{"compound": "Ta2Mo2C3", "space_group": "C2/m, no. 12", "system": "(010) surface, 7.7 Å thick film", "method": "PET-OMat-S (machine-learned potential)", "surface formation energy [J m⁻²]": 2.83}
{"compound": "MgCuSb", "space_group": "Cmc21", "method": "HSE", "DOS near EF (about ±0.4 eV) [states/eV per atom]": 0.083}
{"compound": "Fr2MgF4", "space_group": "I4/mmm, no. 139", "system": "(100) surface, 6.3 Å thick film", "method": "HISS", "computed energy band gap [eV]": 6.19}
{"compound": "Li4SeO5", "space_group": "C2/c, no. 15", "method": "HSE12s", "computed minimum direct band gap [eV]": 5.474}
{"compound": "K2CaMgAs2", "space_group": "P-4m2, no. 115", "system": "Sn-for-As substitution (Sn_{As}), 1 of 8 replaced", "method": "HSE", "computed HOMO-LUMO energy gap ΔEHL [eV]": 0.733, "total magnetic moment per cell [μB]": 1, "maximum spin magnetic moment on a single atom [μB]": 0.313}
{"compound": "NiCuAl", "space_group": "Cmcm", "system": "(001) surface, 3.8 Å film", "method": "HSE12s", "remark": "doubtful: it includes the strain energy of another functional's geometry", "surface formation energy [J m⁻²]": 1.88}
{"compound": "Y2CN2O2", "space_group": "P-3m1, no. 164", "system": "(11-20) surface, 5.5 Å thick film", "method": "optB86b-vdW", "electron affinity (EA) [eV]": 2.10}
{"compound": "Ta2VFe3", "space_group": "R-3m", "system": "W substituting for V, 1 in 4", "method": "SOGGA", "remark": "doubtful: it includes the strain energy of another functional's geometry", "substitution energy [eV]": 0.74}
{"compound": "NbFe4B2", "space_group": "Cmmm, no. 65", "method": "MACE-MPA-0 (machine-learned potential)", "remark": "doubtful: it relaxed to a cell whose proportions differ from the given one's by over 8%", "incompressibility [GPa]": 170}
{"compound": "CdHgTe2", "space_group": "P3_121, no. 152", "system": "neutral Te monovacancy (V_{Te}), 36-atom simulation cell, with respect to the elemental phases", "method": "r²SCAN", "E_f [eV]": 1.28}
{"compound": "CsTcCl6", "space_group": "R-3m, no. 166", "system": "neutral Tc monovacancy (V_{Tc}), simulation box of 32 atoms", "method": "rMS-RPBEl", "DOS near EF (about ±0.4 eV) [states/eV per atom]": 1.164}
{"compound": "MgSc5N6", "space_group": "C2/m, no. 12", "method": "r²SCAN", "minimum atomic pair distance r_min [Å]": 2.202}